Calculated properties

Crystal; Space group; Case; Theory; Remark; Result
trigonal MgTiN2; #156; -; RPA@r²SCAN; -; E_form -1.3 eV atom⁻¹
tetragonal Nb2Rh2TlSb; #122; -; DFT (r2SCAN); -; E_form -0.4 eV atom⁻¹
orthorhombic Co2S; #63; under +3% shear between [001] and [100]; rev-vdW-DF2; -; theoretical band gap E_g 0.0 eV
tetragonal UCo2Ge2; #139; biaxially strained by +1.6% in the (001) plane; DFT (r2SCAN); doubtful; "total energy per atom referenced to zero strain 3.944 meV atom⁻¹; ⟨σ_∥⟩ (tension positive) 2.275 GPa"
monoclinic YSc6InN8; #12; biaxially strained by +1% in the (001) plane; DFT (r2SCAN); -; "m_h* (harmonic average over directions) 0.412 m_e; total energy per atom referenced to zero strain 2.880 meV atom⁻¹; ⟨σ_∥⟩ (tension positive) 4.051 GPa"
Sc2TeSe; P1; -; DFT (r2SCAN); -; "mass density 5.328 g/cc; average nearest-neighbour interatomic distance 2.759 Å; length of lattice vector a 7.804 Å; lattice parameter b 7.839 Å; c 8.279 Å"
MgAg2ZrSe4; I-4; +3.6% biaxial strain in the (001) plane, other dimensions held; hybrid DFT (HSE06); -; theoretical band gap E_g 2.6 eV
monoclinic BaLaNiSbO6; #8; -; hybrid DFT (HSE06); -; theoretical band gap E_g 4.1 eV
wurtzite CuH; -; biaxially strained by +2.4% in the (0001) plane; DFT (LDA); -; "m_h* (harmonic average over directions) 0.413 m_e; total energy per atom referenced to zero strain 3.725 meV atom⁻¹; ⟨σ_∥⟩ (tension positive) 3.297 GPa"
triclinic ZnGaAlSe2TeS; #1; -; hybrid DFT (HSE06); -; theoretical band gap E_g 2.4 eV
orthorhombic Ti2Al7; #69; -; DFT (PBEsol); without LO-TO splitting; highest phonon wavenumber at q = 0 (without LO–TO splitting) 523 1/cm
rhombohedral RbBrF2; #166; -; DFT (PBEsol); without LO-TO splitting; highest phonon wavenumber at q = 0 (without LO–TO splitting) 457 1/cm
LiFeSe2; I41/amd; -; DFT (PBEsol); -; E_form -0.5 eV atom⁻¹
triclinic Si4AsN3O2; #1; ordered P1 structure with 42% unlike-atom pairs; SCAN; doubtful: it includes the strain energy of another functional's geometry; E_form -1.4 eV atom⁻¹
KTlInF7; Immm; Imm2 order with 100% unlike pairs; hybrid DFT (HSE06); -; energy per atom referenced to the Amm2 atomic arrangement -2.824 meV atom⁻¹
orthorhombic Sc2Se3; #70; biaxially strained by -1% in the (001) plane; DFT (PBEsol); -; volume per atom 23 Å³/atom
tetragonal Ti2FeCo; #123; constrained to the Ti2FeIr lattice; rSCAN; doubtful; "N(E) within ~0.2 eV of E_F 0.567 states/eV per atom; average band velocity magnitude at E_F 3.999 10⁵ m/s; degree of spin polarisation around E_F 1.17 %; maximum local spin moment 2.160 Bohr magnetons"
tetragonal YbFCl; #129; 12 GPa; WC; -; median photon energy of the optical transitions 8.181 eV
rhombohedral MgSc4Ir2; #166; -; hybrid DFT (HSE06); -; E_form -0.8 eV atom⁻¹
orthorhombic Fe3In2Si4; #63; -; r²SCAN+rVV10; -; N(E) within ~0.4 eV of E_F 0.376 states/eV per atom
PbCdZn2Se4; P3m1; -; SCAN; -; volume per atom 27 Å³/atom
hexagonal V2AlN; #194; -; DFT (PBEsol); -; "N(E) within ~0.2 eV of E_F 0.670 states/eV per atom; polycrystalline shear modulus in the Voigt-Reuss-Hill approximation 137.9 GPa; Young's modulus (Voigt–Reuss–Hill average) 333.5 GPa; C11 356.7 GPa; C12 70.42 GPa; C13 128.2 GPa"
monoclinic CaPb3Ge2O8; #5; -; hybrid DFT (HSE06); -; "shortest Ca nearest-neighbour distance 2.370 Å; maximum distance from Ca to its first-shell neighbors 2.504 Å"
rhombohedral Sc2TiVO6; #146; -; hybrid DFT (HSE06); "not the ground state; doubtful: it includes the strain energy of another functional's geometry"; E_form -3.3 eV atom⁻¹